DFT results

Formula	Symmetry	Case	Functional	Result
tetragonal Ga3B4P7	I-4m2	at a pressure of 6 GPa	r2SCAN+rVV10	calculated lowest direct band-gap energy E_dir 0.481 eV
monoclinic PdPt5	C2/m	-	BLYP	volume 16.6 Å3/atom
monoclinic K2Te5	C2/m	-	r2SCAN	isotropic aggregate V_S 1.294 km s⁻¹; elastic Debye temperature θ_D 128.1 K
trigonal Cd4Pb2Se5Te	P3m1	at a pressure of 0.5 GPa	AM05	calculated lowest direct band-gap energy E_dir 0.402 eV
orthorhombic TaW	Cmme	-	HSEsol	density of states within about 0.2 eV of the Fermi energy 0.564 states/eV per atom; average electron speed at the Fermi level 6.772 10⁵ m/s
orthorhombic InAl2As3	Imm2	biaxial ε_∥ = -1.2%, (001) plane	GFN1-xTB (tight binding)	volume 22.6 Å3/atom
LaNiSi2	R-3m	-	HSE06	minimum optical phonon frequency ω_min at the Γ point (imaginary modes negative) 139.7 cm-1
rhombohedral MgHg3S2Te2	R3m	-	vdW-DF2	minimum optical phonon frequency ω_min at the Γ point (imaginary modes negative) 16.58 cm-1
rhombohedral CaZnC2N4	R-3m	1/1 SL	PET-OMat-S (machine-learned potential)	shear modulus (VRH average) 16.27 GPa; Young's modulus (Voigt–Reuss–Hill average) 45.77 GPa; elastic stiffness c11 84.10 GPa; elastic stiffness c12 65.97 GPa; elastic stiffness c13 59.43 GPa; elastic stiffness c33 272.3 GPa
hexagonal YMnPb	P63/mmc	in the ScMnPb lattice	r2SCAN	mean NN distance 2.887 Å; avg. NN distance at the Y site (14 neighbors) 3.170 Å
monoclinic CsKIn2O2	Cm	-	PBEsol	minimum optical phonon frequency ω_min at the Γ point (imaginary modes negative) 54.99 cm-1; relative permittivity ε_r (electronic contribution, averaged over directions) 5.916; long-wavelength index of refraction (isotropic average) 2.432
InAuSb2	P3m1	on the lattice of InGaSb2	PBEsol	density of states within about 0.2 eV of the Fermi energy 0.844 states/eV per atom; average electron speed at the Fermi level 4.465 10⁵ m/s